Relaxed structures from a DFT study of the reaction O-H* + ZrCp(NMe2)3 → O-Zr(C5H5)(NMe2)2* + HNMe2 (first ligand exchange) on amorphous InGaZnO4 with 6.9 OH per nm²

They can include metastable forms, forms that only their symmetry keeps from distorting, and reference structures, such as a clean host or a free molecule. Many lattices were held, and may come from another functional. Learned potentials proposed many of the starting structures, and made any amorphous part.

A slab (11 C, 12 Ga, 37 H, 12 In, 3 N, 55 O, 12 Zn and 1 Zr atoms), relaxed in r2SCAN+rVV10 with the first 49 atoms held:
143
Lattice="10.829 0 0 0.3179 10.7511 0 0 0 30" pbc="T T F"
H 6.159 1.301 6.038
H 9.985 6.903 6
O 6.706 1.677 6.732
H 1.832 8.44 6.737
O 10.09 6.826 6.95
O 8.868 9.608 7.05
H 6.772 5.285 7.134
O 2.513 8.651 7.381
H 3.297 10.146 7.561
Zn 3.717 7.121 7.902
Zn 6.086 3.032 8.03
O 6.423 4.947 7.963
O 2.601 5.678 8.016
In 7.698 0.346 8.124
Zn 0.766 6.134 8.088
Ga 9.493 8.29 8.071
O 3.888 10.652 8.162
O 5.386 7.717 8.442
O 4.489 2.702 9.114
O 0.259 7.92 9.051
O 1.716 3.176 9.243
Zn 1.709 9.127 9.236
Ga 4.83 9.322 9.173
O 7.258 2.042 9.269
In 2.622 1.39 9.402
H 9.552 5.044 9.396
O 10.501 5.272 9.447
O 8.415 7.617 9.45
O 6.345 10.305 9.376
In 3.377 4.463 9.578
In 6.727 6.307 9.645
O 9.246 10.39 9.787
O 0.994 0.127 9.881
O 3.435 8.628 10.243
In 5.629 1.426 10.6
O 8.09 4.944 10.619
O 4.987 5.459 10.582
Ga 10.218 0.599 10.681
O 9.913 2.411 10.734
Zn 8.079 2.971 10.749
In 10.23 7.105 10.838
In 7.68 9.351 10.783
In 0.573 3.853 10.89
O 3.678 0.929 11.12
O 2.184 5.177 11.183
Zn 4.381 7.154 11.381
O 6.286 7.765 11.385
O 6.467 2.804 11.964
Zn 2.419 8.978 11.968
O 0.554 8.523 11.874
O 6.571 0.061 11.985
O 1.528 2.356 12.13
O 10.407 5.551 12.219
Zn 5.671 4.568 12.294
Ga 8.677 4.997 12.433
O 9.948 0.355 12.532
O 8.75 8.315 12.497
Ga 2.885 1.185 12.868
O 3.308 7.326 12.904
Ga 7.08 7.543 13.081
Ga 10.278 9.347 13.099
O 8.923 3.341 13.221
O 7.177 5.714 13.235
In 2.309 5.431 13.282
O 3.044 10.1 13.332
In 10.753 2.186 13.491
In 6.535 1.235 13.624
O 4.273 4.622 13.669
O 4.443 1.642 13.881
Zn 4.09 8.613 14.174
O 6.004 8.388 14.287
O 1.637 1.329 14.472
O 0.978 4.067 14.532
Ga 4.723 3.236 14.771
O 1.328 6.58 14.811
O 10.771 9.608 14.86
O 6.595 2.936 15.009
Ga 8.392 3.391 15.019
O 7.695 10.727 15.102
Zn 1.878 10.294 15.229
H 1.832 7.277 15.281
O 9.679 2.093 15.435
Zn 9.178 0.297 15.742
O 9.066 4.935 15.729
Ga 6.899 9.172 15.726
Ga 0.183 5.349 15.754
O 2.913 8.698 15.763
In 1.658 2.585 16.102
O 8.235 7.972 16.075
O 3.712 3.212 16.321
Zn 10.216 8.454 16.323
H 5.979 5.629 16.429
H 3.458 8.847 16.551
Ga 8.481 6.31 16.899
O 10.422 6.699 16.94
O 1.511 0.69 17.047
H 2.842 5.753 16.981
O 5.636 9.414 17.034
H 4.038 3.852 17.084
H 5.418 10.348 17.133
O 0.743 4.127 17.212
O 6.594 5.726 17.165
H 4.256 6.741 17.372
O 10.047 10.154 17.409
H 0.697 0.473 17.528
H 7.572 3.507 17.497
H 6.788 1.94 17.701
H 10.806 3.882 17.744
C 3.54 6.023 17.786
H 9.372 10.093 18.091
C 7.393 2.702 18.217
N 4.232 4.85 18.326
H 8.371 2.249 18.46
H 2.467 3.689 18.544
H 2.942 6.551 18.546
H 7.774 8.255 18.818
N 8.351 6.217 18.907
H 9.535 7.976 18.919
C 3.315 4.045 19.136
H 10.414 5.77 19.139
Zr 6.227 5.192 19.236
H 9.312 4.368 19.265
C 8.553 7.633 19.273
N 6.734 3.214 19.411
H 3.837 3.172 19.538
C 9.439 5.429 19.508
H 5.983 1.305 19.875
H 2.874 4.609 19.972
C 6.535 2.132 20.349
H 8.532 7.791 20.356
H 9.429 5.508 20.603
H 3.697 6.515 20.588
H 5.904 8.028 20.552
H 7.496 1.718 20.698
C 4.671 6.217 20.95
C 5.834 7.018 20.934
H 5.966 2.456 21.22
C 5.008 4.964 21.514
C 6.884 6.257 21.508
H 4.334 4.133 21.658
H 7.897 6.582 21.674
C 6.374 4.996 21.858
H 6.944 4.192 22.303

A slab (11 C, 12 Ga, 37 H, 12 In, 3 N, 55 O, 12 Zn and 1 Zr atoms), relaxed in r2SCAN+rVV10 with the first 49 atoms held:
143
Lattice="10.829 0 0 0.3179 10.7511 0 0 0 30" pbc="T T F"
H 6.159 1.301 6.038
H 9.985 6.903 6
O 6.706 1.677 6.732
H 1.832 8.44 6.737
O 10.09 6.826 6.95
O 8.868 9.608 7.05
H 6.772 5.285 7.134
O 2.513 8.651 7.381
H 3.297 10.146 7.561
Zn 3.717 7.121 7.902
Zn 6.086 3.032 8.03
O 6.423 4.947 7.963
O 2.601 5.678 8.016
In 7.698 0.346 8.124
Zn 0.766 6.134 8.088
Ga 9.493 8.29 8.071
O 3.888 10.652 8.162
O 5.386 7.717 8.442
O 4.489 2.702 9.114
O 0.259 7.92 9.051
O 1.716 3.176 9.243
Zn 1.709 9.127 9.236
Ga 4.83 9.322 9.173
O 7.258 2.042 9.269
In 2.622 1.39 9.402
H 9.552 5.044 9.396
O 10.501 5.272 9.447
O 8.415 7.617 9.45
O 6.345 10.305 9.376
In 3.377 4.463 9.578
In 6.727 6.307 9.645
O 9.246 10.39 9.787
O 0.994 0.127 9.881
O 3.435 8.628 10.243
In 5.629 1.426 10.6
O 8.09 4.944 10.619
O 4.987 5.459 10.582
Ga 10.218 0.599 10.681
O 9.913 2.411 10.734
Zn 8.079 2.971 10.749
In 10.23 7.105 10.838
In 7.68 9.351 10.783
In 0.573 3.853 10.89
O 3.678 0.929 11.12
O 2.184 5.177 11.183
Zn 4.381 7.154 11.381
O 6.286 7.765 11.385
O 6.467 2.804 11.964
Zn 2.419 8.978 11.968
O 0.556 8.517 11.886
O 6.572 0.064 11.985
O 1.537 2.353 12.115
O 10.407 5.555 12.225
Zn 5.712 4.576 12.268
Ga 8.683 4.985 12.441
O 9.919 0.357 12.522
O 8.755 8.31 12.487
Ga 2.89 1.178 12.873
O 3.285 7.318 12.899
Ga 7.087 7.536 13.079
Ga 10.266 9.353 13.094
O 7.189 5.712 13.227
O 8.887 3.333 13.252
In 2.35 5.389 13.282
O 3.087 10.084 13.325
In 10.724 2.19 13.44
In 6.547 1.222 13.637
O 4.304 4.596 13.606
O 4.444 1.623 13.924
Zn 4.124 8.577 14.167
O 6.04 8.389 14.293
O 1.593 1.283 14.427
O 0.876 4.045 14.467
Ga 4.753 3.248 14.742
O 10.793 9.595 14.84
O 6.602 2.901 15.048
Ga 8.403 3.416 15.077
O 7.738 10.699 15.086
O 1.902 6.189 15.218
Zn 1.916 10.244 15.199
O 9.734 2.108 15.454
H 2.175 7.09 15.5
Zn 9.199 0.311 15.737
O 9.111 4.928 15.8
Ga 0.244 5.325 15.772
O 2.983 8.691 15.777
Ga 6.919 9.159 15.754
In 1.458 2.508 16.061
H 3.252 4.39 16.137
O 3.51 3.45 16.164
O 8.251 8.003 16.221
Zn 10.208 8.491 16.334
H 3.582 8.913 16.51
O 10.51 6.73 16.843
O 1.527 0.644 17.025
Ga 8.534 6.306 17.026
O 5.58 9.496 16.964
H 5.449 10.444 17.076
O 0.836 4.126 17.237
H 4.518 6.666 17.273
O 10.121 10.203 17.401
H 0.718 0.379 17.498
O 6.812 5.687 17.49
H 2.867 6.018 17.531
H 8.045 3.51 17.618
H 4.732 4.455 17.815
H 7.18 1.983 17.881
H 10.939 3.971 17.852
C 3.827 6.246 18.007
H 9.471 10.151 18.107
C 7.796 2.758 18.369
N 4.443 5.042 18.599
H 8.735 2.27 18.689
H 2.611 3.982 18.758
H 3.645 6.993 18.784
H 10.01 8.08 18.985
H 8.253 8.387 18.992
N 8.793 6.35 19.08
H 10.852 5.849 19.164
C 3.468 4.263 19.377
H 9.719 4.486 19.422
Zr 6.677 5.4 19.408
C 9.047 7.755 19.406
N 7.109 3.37 19.498
C 9.896 5.552 19.614
H 3.949 3.364 19.768
H 6.274 1.508 20.031
H 3.104 4.862 20.213
C 6.842 2.339 20.482
H 9.096 7.932 20.488
H 9.981 5.663 20.706
H 6.405 8.242 20.784
H 7.776 1.906 20.877
H 4.15 6.801 20.851
C 5.122 6.464 21.18
C 6.309 7.23 21.155
H 6.263 2.721 21.321
C 5.422 5.203 21.748
C 7.339 6.436 21.719
H 4.72 4.398 21.911
H 8.366 6.733 21.869
C 6.79 5.196 22.089
H 7.336 4.376 22.536

A slab (11 C, 12 Ga, 37 H, 12 In, 3 N, 55 O, 12 Zn and 1 Zr atoms), relaxed in r2SCAN+rVV10 with the first 49 atoms held:
143
Lattice="10.829 0 0 0.3179 10.7511 0 0 0 30" pbc="T T F"
H 6.159 1.301 6.038
H 9.985 6.903 6
O 6.706 1.677 6.732
H 1.831 8.44 6.737
O 10.09 6.826 6.95
O 8.868 9.608 7.05
H 6.772 5.285 7.134
O 2.513 8.651 7.381
H 3.297 10.146 7.561
Zn 3.717 7.121 7.902
Zn 6.086 3.032 8.03
O 6.423 4.947 7.963
O 2.601 5.678 8.016
In 7.698 0.346 8.124
Zn 0.766 6.134 8.088
Ga 9.493 8.29 8.071
O 3.888 10.652 8.162
O 5.386 7.717 8.442
O 4.489 2.702 9.114
O 0.259 7.92 9.051
O 1.716 3.176 9.243
Zn 1.709 9.127 9.236
Ga 4.83 9.322 9.173
O 7.258 2.042 9.269
In 2.622 1.39 9.402
H 9.552 5.044 9.396
O 10.501 5.272 9.447
O 6.345 10.305 9.376
O 8.415 7.617 9.45
In 3.377 4.463 9.578
In 6.727 6.307 9.645
O 9.246 10.389 9.787
O 0.994 0.127 9.881
O 3.435 8.629 10.243
In 5.629 1.426 10.6
O 8.09 4.944 10.619
O 4.987 5.459 10.582
Ga 10.218 0.599 10.681
O 9.913 2.411 10.734
Zn 8.079 2.971 10.749
In 10.23 7.105 10.838
In 7.68 9.351 10.783
In 0.573 3.853 10.89
O 3.678 0.929 11.12
O 2.184 5.177 11.183
Zn 4.381 7.154 11.381
O 6.287 7.765 11.385
O 6.467 2.804 11.964
Zn 2.419 8.977 11.968
O 0.556 8.516 11.883
O 6.596 0.08 11.981
O 1.544 2.36 12.119
O 10.403 5.537 12.215
Zn 5.67 4.577 12.287
Ga 8.675 4.985 12.44
O 9.949 0.347 12.531
O 8.757 8.303 12.488
Ga 2.893 1.184 12.875
O 3.309 7.325 12.906
Ga 7.086 7.534 13.078
Ga 10.276 9.337 13.109
O 8.893 3.312 13.226
O 7.17 5.705 13.223
In 2.29 5.438 13.281
O 3.049 10.102 13.327
In 10.747 2.188 13.443
In 6.577 1.274 13.615
O 4.256 4.615 13.652
O 4.47 1.629 13.893
O 6.018 8.433 14.241
Zn 4.101 8.621 14.173
O 1.615 1.316 14.456
O 0.924 4.077 14.521
Ga 4.717 3.237 14.748
O 1.317 6.615 14.801
O 10.757 9.594 14.875
Ga 8.429 3.433 15.045
O 7.433 0.013 15.069
O 6.603 2.985 15.074
Zn 1.872 10.278 15.215
H 1.843 7.293 15.277
O 9.747 2.13 15.456
Zn 9.218 0.321 15.748
O 9.106 5.007 15.665
Ga 6.905 9.221 15.679
Ga 0.182 5.407 15.752
O 2.914 8.694 15.757
In 1.437 2.557 16.091
O 8.195 7.979 16.064
O 3.575 3.203 16.239
Zn 10.171 8.458 16.362
H 3.487 8.881 16.518
H 6.592 4.673 16.597
H 3.51 4.052 16.697
O 5.542 9.582 16.852
H 5.414 10.533 16.944
O 1.418 0.683 17.037
Ga 8.471 6.342 16.969
O 10.395 6.702 16.997
O 1.037 4.323 17.157
O 6.863 5.313 17.268
O 10.037 10.162 17.421
H 0.625 0.417 17.531
H 9.099 2.769 17.607
H 7.115 1.235 17.683
H 4.189 5.701 17.993
H 0.757 4.464 18.066
H 9.384 10.148 18.129
H 4.362 3.032 18.415
H 6.359 7.72 18.459
C 8.857 3.04 18.647
C 6.993 1.537 18.739
H 7.761 8.762 18.65
H 9.179 4.09 18.787
C 4.389 5.199 18.932
H 5.937 1.438 18.997
N 7.452 2.882 18.959
N 8.152 6.682 18.963
C 7.27 7.859 19.045
C 4.491 3.809 19.155
H 9.937 7.808 19.224
H 9.502 2.44 19.311
H 7.555 0.813 19.357
Zr 6.864 4.758 19.484
H 10.043 6.12 19.732
C 9.383 6.988 19.701
H 6.992 8.077 20.087
C 4.677 5.859 20.153
H 4.676 6.93 20.31
C 4.82 3.608 20.518
H 9.16 7.282 20.73
H 4.99 2.653 20.998
C 4.923 4.869 21.136
H 8.448 2.666 21.29
N 7.928 4.705 21.298
H 7.371 6.676 21.809
C 8.4 3.516 21.973
H 5.171 5.051 22.171
C 7.824 5.783 22.253
H 9.403 3.665 22.409
H 8.806 6.08 22.66
H 7.735 3.231 22.81
H 7.199 5.501 23.122

A slab (11 C, 12 Ga, 37 H, 12 In, 3 N, 55 O, 12 Zn and 1 Zr atoms), relaxed in r2SCAN+rVV10 with the first 49 atoms held:
143
Lattice="10.829 0 0 0.3179 10.7511 0 0 0 30" pbc="T T F"
H 6.159 1.301 6.038
H 9.985 6.903 6
O 6.706 1.677 6.732
H 1.831 8.44 6.737
O 10.09 6.826 6.95
O 8.868 9.608 7.05
H 6.772 5.285 7.134
O 2.513 8.651 7.381
H 3.297 10.146 7.561
Zn 3.717 7.121 7.902
Zn 6.086 3.032 8.03
O 6.423 4.947 7.963
O 2.601 5.678 8.016
In 7.698 0.346 8.124
Zn 0.766 6.134 8.088
Ga 9.493 8.29 8.071
O 3.888 10.652 8.162
O 5.386 7.717 8.442
O 4.489 2.702 9.114
O 0.259 7.92 9.051
O 1.716 3.176 9.243
Zn 1.709 9.127 9.236
Ga 4.83 9.322 9.173
O 7.258 2.042 9.269
In 2.622 1.39 9.402
H 9.552 5.044 9.396
O 10.501 5.272 9.447
O 6.345 10.305 9.376
O 8.415 7.617 9.45
In 3.377 4.463 9.578
In 6.727 6.307 9.645
O 9.246 10.389 9.787
O 0.994 0.127 9.881
O 3.435 8.629 10.243
In 5.629 1.426 10.6
O 8.09 4.944 10.619
O 4.987 5.459 10.582
Ga 10.218 0.599 10.681
O 9.913 2.411 10.734
Zn 8.079 2.971 10.749
In 10.23 7.105 10.838
In 7.68 9.351 10.783
In 0.573 3.853 10.89
O 3.678 0.929 11.12
O 2.184 5.177 11.183
Zn 4.381 7.154 11.381
O 6.287 7.765 11.385
O 6.467 2.804 11.964
Zn 2.419 8.977 11.968
O 0.556 8.514 11.883
O 6.583 0.07 11.987
O 1.532 2.359 12.135
O 10.41 5.557 12.225
Zn 5.661 4.56 12.305
Ga 8.681 4.999 12.427
O 9.966 0.356 12.538
O 8.752 8.314 12.496
Ga 2.886 1.183 12.868
O 3.297 7.322 12.902
Ga 7.085 7.533 13.074
Ga 10.28 9.349 13.099
O 8.926 3.33 13.19
O 7.183 5.707 13.24
In 2.309 5.424 13.289
O 3.04 10.099 13.333
In 10.772 2.194 13.514
In 6.524 1.268 13.616
O 4.256 4.604 13.649
O 4.443 1.643 13.883
Zn 4.082 8.61 14.167
O 5.997 8.399 14.254
O 1.637 1.32 14.482
O 0.983 4.052 14.531
Ga 4.65 3.241 14.811
O 1.411 6.528 14.918
O 10.767 9.582 14.872
O 6.577 3.001 15.021
Ga 8.389 3.391 14.974
O 7.374 0.006 15.094
Zn 1.878 10.292 15.238
O 9.649 2.09 15.43
H 1.891 7.26 15.359
Zn 9.184 0.288 15.739
O 9.107 4.923 15.683
Ga 6.894 9.193 15.673
Ga 0.212 5.307 15.782
O 2.932 8.707 15.781
O 8.214 7.956 16.017
In 1.807 2.588 16.106
H 6.393 4.908 16.272
Zn 10.208 8.423 16.329
O 3.744 3.262 16.38
H 3.519 8.909 16.527
Ga 8.483 6.298 16.836
O 5.596 9.474 16.948
O 6.684 5.451 17.02
O 10.39 6.662 16.976
H 5.422 10.418 17.039
O 1.538 0.692 17.063
H 4.592 6.586 17.097
H 6.223 2.278 17.203
O 0.761 4.078 17.247
O 10.041 10.125 17.404
H 0.704 0.498 17.516
H 8.731 3.153 17.505
H 2.892 6.32 17.543
H 4.153 4.292 17.562
H 10.79 3.727 17.656
C 3.924 6.302 17.91
C 6.71 2.48 18.148
H 9.398 10.141 18.12
C 8.029 2.956 18.306
N 4.263 4.943 18.4
H 6.441 7.698 18.356
H 7.974 8.519 18.478
H 4.015 7.029 18.724
H 2.23 4.564 18.825
N 8.086 6.426 18.862
C 7.371 7.723 18.932
Zr 6.474 4.854 19.093
C 3.198 4.513 19.331
C 6.141 2.36 19.441
H 9.955 5.632 19.435
H 9.869 7.38 19.494
H 3.367 3.482 19.647
H 5.141 2.002 19.651
C 8.273 3.145 19.687
C 9.298 6.465 19.691
H 7.134 8.027 19.951
H 9.189 3.508 20.135
H 3.183 5.164 20.207
C 7.11 2.758 20.391
H 9.061 6.419 20.761
N 6.035 5.555 21.031
H 4.796 3.835 21.275
H 6.988 2.78 21.463
H 7.295 7.197 21.494
C 5.184 4.685 21.836
C 6.48 6.617 21.914
H 4.315 5.236 22.228
H 5.661 7.31 22.165
H 5.733 4.289 22.707
H 6.844 6.195 22.866

A slab (11 C, 12 Ga, 37 H, 12 In, 3 N, 55 O, 12 Zn and 1 Zr atoms), relaxed in r2SCAN+rVV10 with the first 49 atoms held:
143
Lattice="10.829 0 0 0.3179 10.7511 0 0 0 30" pbc="T T F"
H 6.159 1.301 6.038
H 9.985 6.903 6
O 6.706 1.677 6.732
H 1.831 8.44 6.737
O 10.09 6.826 6.95
O 8.868 9.608 7.05
H 6.772 5.285 7.134
O 2.513 8.651 7.381
H 3.297 10.146 7.561
Zn 3.717 7.121 7.902
Zn 6.086 3.032 8.03
O 6.423 4.947 7.963
O 2.601 5.678 8.016
In 7.698 0.346 8.124
Zn 0.766 6.134 8.088
Ga 9.493 8.29 8.071
O 3.888 10.652 8.162
O 5.386 7.717 8.442
O 4.489 2.702 9.114
O 0.259 7.92 9.051
O 1.716 3.176 9.243
Zn 1.709 9.127 9.236
Ga 4.83 9.322 9.173
O 7.258 2.042 9.269
In 2.622 1.39 9.402
H 9.552 5.044 9.396
O 10.501 5.272 9.447
O 6.345 10.305 9.376
O 8.415 7.617 9.45
In 3.377 4.463 9.578
In 6.727 6.307 9.645
O 9.246 10.389 9.787
O 0.994 0.127 9.881
O 3.435 8.629 10.243
In 5.629 1.426 10.6
O 8.09 4.944 10.619
O 4.987 5.459 10.582
Ga 10.218 0.599 10.681
O 9.913 2.411 10.734
Zn 8.079 2.971 10.749
In 10.23 7.105 10.838
In 7.68 9.351 10.783
In 0.573 3.853 10.89
O 3.678 0.929 11.12
O 2.184 5.177 11.183
Zn 4.381 7.154 11.381
O 6.287 7.765 11.385
O 6.467 2.804 11.964
Zn 2.419 8.977 11.968
O 0.563 8.509 11.884
O 6.581 0.065 11.989
O 1.531 2.361 12.129
O 10.403 5.554 12.225
Zn 5.653 4.552 12.305
Ga 8.671 4.997 12.435
O 9.965 0.359 12.534
O 8.759 8.327 12.466
Ga 2.893 1.198 12.869
O 3.313 7.315 12.92
Ga 7.103 7.552 13.091
Ga 10.281 9.353 13.089
O 8.92 3.327 13.197
O 7.168 5.72 13.239
In 2.303 5.406 13.277
O 3.03 10.106 13.332
In 10.773 2.196 13.509
In 6.526 1.262 13.613
O 4.22 4.525 13.613
O 4.45 1.611 13.891
Zn 4.096 8.641 14.144
O 6.007 8.467 14.265
O 1.66 1.358 14.48
O 0.968 4.047 14.535
Ga 4.654 3.206 14.833
O 10.811 9.629 14.844
O 1.375 6.548 14.882
O 6.581 2.953 15.011
Ga 8.381 3.354 14.987
O 7.399 0.047 15.131
Zn 1.885 10.331 15.211
H 1.879 7.282 15.294
O 9.678 2.096 15.429
O 8.409 7.888 15.519
O 9.096 4.926 15.623
H 4.291 5.985 15.594
Ga 7.073 9.165 15.614
O 2.906 8.709 15.747
Zn 9.222 0.314 15.784
Ga 0.236 5.289 15.781
H 5.919 5.377 15.924
In 1.799 2.592 16.136
C 5.114 6.005 16.317
Zn 10.358 8.416 16.255
O 3.728 3.264 16.385
H 5.467 7.029 16.41
Ga 8.592 6.404 16.586
H 3.33 8.808 16.607
O 1.511 0.674 17.038
O 10.409 6.673 16.996
O 0.75 4.109 17.23
H 6.844 2.585 17.316
O 6.318 8.968 17.291
H 4.201 4.597 17.365
H 2.807 6.54 17.36
O 9.987 10.021 17.38
H 0.714 0.504 17.558
N 4.65 5.508 17.628
H 6.169 9.807 17.739
H 9.043 4.071 17.865
H 1.126 4.529 18.01
O 7.359 6.385 17.962
H 6.953 7.281 17.966
C 3.597 6.427 18.113
H 9.34 9.953 18.089
C 7.208 2.867 18.3
H 4.043 7.41 18.298
H 3.196 3.658 18.648
C 8.34 3.677 18.586
H 3.175 6.061 19.047
Zr 6.206 5.001 19.356
C 6.633 2.484 19.536
H 5.742 1.883 19.66
C 3.262 3.627 19.736
H 3.301 2.558 20.011
C 8.439 3.821 19.983
H 2.321 4.019 20.165
N 4.415 4.344 20.231
H 8.547 6.787 20.244
H 9.199 4.378 20.514
C 7.386 3.079 20.574
N 6.485 6.587 20.643
H 7.709 8.308 20.576
C 7.764 7.242 20.852
H 5.381 8.284 21.226
H 4.487 6.751 21.279
C 5.46 7.21 21.459
H 7.197 2.983 21.634
C 4.55 4.087 21.654
H 4.65 3.008 21.871
H 8.07 7.197 21.909
H 5.421 4.596 22.078
H 3.667 4.447 22.206
H 5.689 7.131 22.535

A slab (11 C, 12 Ga, 37 H, 12 In, 3 N, 55 O, 12 Zn and 1 Zr atoms), relaxed in r2SCAN+rVV10 with the first 49 atoms held:
143
Lattice="10.829 0 0 0.3179 10.7511 0 0 0 30" pbc="T T F"
H 6.159 1.301 6.038
H 9.985 6.903 6
O 6.706 1.677 6.732
H 1.832 8.44 6.737
O 10.09 6.826 6.95
O 8.868 9.608 7.05
H 6.772 5.285 7.134
O 2.513 8.651 7.381
H 3.297 10.146 7.561
Zn 3.717 7.121 7.902
Zn 6.086 3.032 8.03
O 6.423 4.947 7.963
O 2.601 5.678 8.016
In 7.698 0.346 8.124
Zn 0.766 6.134 8.088
Ga 9.493 8.29 8.071
O 3.888 10.652 8.162
O 5.386 7.717 8.442
O 4.489 2.702 9.114
O 0.259 7.92 9.051
O 1.716 3.176 9.243
Zn 1.709 9.127 9.236
Ga 4.83 9.322 9.173
O 7.258 2.042 9.269
In 2.622 1.39 9.402
H 9.552 5.044 9.396
O 10.501 5.272 9.447
O 8.415 7.617 9.45
O 6.345 10.305 9.376
In 3.377 4.463 9.578
In 6.727 6.307 9.645
O 9.246 10.39 9.787
O 0.994 0.127 9.881
O 3.435 8.628 10.243
In 5.629 1.426 10.6
O 8.09 4.944 10.619
O 4.987 5.459 10.582
Ga 10.218 0.599 10.681
O 9.913 2.411 10.734
Zn 8.079 2.971 10.749
In 10.23 7.105 10.838
In 7.68 9.351 10.783
In 0.573 3.853 10.89
O 3.678 0.929 11.12
O 2.184 5.177 11.183
Zn 4.381 7.154 11.381
O 6.286 7.765 11.385
O 6.467 2.804 11.964
Zn 2.419 8.978 11.968
O 0.554 8.52 11.881
O 6.571 0.061 11.985
O 1.531 2.36 12.134
O 10.409 5.546 12.217
Zn 5.667 4.568 12.305
Ga 8.679 4.993 12.435
O 9.952 0.351 12.534
O 8.753 8.316 12.497
Ga 2.884 1.185 12.869
O 3.312 7.326 12.906
Ga 7.085 7.542 13.078
Ga 10.283 9.344 13.113
O 8.923 3.325 13.203
O 7.174 5.711 13.234
In 2.303 5.436 13.278
O 3.041 10.104 13.33
In 10.757 2.178 13.491
In 6.547 1.246 13.613
O 4.269 4.631 13.691
O 4.449 1.642 13.872
Zn 4.09 8.62 14.174
O 6.006 8.388 14.28
O 1.639 1.335 14.485
O 0.99 4.063 14.544
Ga 4.708 3.226 14.771
O 1.286 6.61 14.765
O 10.77 9.623 14.875
O 6.601 2.967 14.974
Ga 8.409 3.415 15.007
O 7.374 0.01 15.116
H 1.802 7.294 15.24
Zn 1.88 10.303 15.24
O 9.685 2.115 15.442
O 9.103 4.995 15.607
Ga 0.186 5.362 15.739
Ga 6.908 9.186 15.704
Zn 9.178 0.318 15.766
O 2.915 8.709 15.764
H 6.147 5.569 16.029
O 8.264 7.997 16.027
In 1.626 2.591 16.123
O 3.713 3.146 16.342
Zn 10.232 8.471 16.359
H 3.488 8.879 16.528
H 2.869 5.714 16.727
Ga 8.506 6.321 16.826
O 6.623 5.639 16.865
H 4.401 6.577 16.868
H 6.644 2.285 16.987
O 10.439 6.705 16.956
O 5.601 9.395 16.976
O 1.507 0.706 17.071
H 3.989 3.823 17.071
O 0.666 4.128 17.212
H 5.537 10.312 17.264
C 3.629 6.061 17.444
O 10.063 10.172 17.422
H 0.684 0.489 17.538
C 6.786 2.473 18.045
H 1.083 4.568 17.96
H 3.139 6.812 18.084
H 9.418 10.171 18.136
H 8.917 3.122 18.156
N 4.201 4.966 18.225
H 6.885 7.892 18.64
C 7.974 2.933 18.66
H 2.644 3.617 18.841
N 8.186 6.202 18.787
H 4.766 2.047 18.873
Zr 6.283 4.854 18.852
C 5.789 2.356 19.042
H 8.582 8.284 18.954
C 3.249 4.46 19.215
C 7.779 7.565 19.181
H 9.774 4.891 19.276
H 2.561 5.253 19.546
H 10.145 6.605 19.478
C 9.36 5.849 19.594
H 4.741 7.177 19.592
C 7.709 3.093 20.044
H 3.76 4.098 20.113
C 6.362 2.73 20.279
H 7.583 7.606 20.258
C 4.978 6.895 20.623
N 5.834 5.722 20.684
H 9.084 5.788 20.656
H 8.415 3.433 20.789
H 4.025 6.722 21.148
H 5.452 7.772 21.092
H 5.852 2.754 21.231
H 6.901 4.626 22.132
C 6.229 5.481 22.052
H 6.75 6.354 22.481
H 5.355 5.29 22.699
